Computed values

crystal & symmetry & case & method & result \\
\hline
HfZrZn4 & F-43m & Al substituting for Zn, 1 in 16 & DFT (r2SCAN) & substitution energy E_sub -0.58 eV \\
Sn2Ge5Se2Te5 & Cm & S substituting for Se (next to 6 Ge), 1 in 6 & DFT (PBEsol) & theoretical largest energy gap near the Fermi level 0.224 eV; theoretical E_gap (HOMO-LUMO) 0.224 eV \\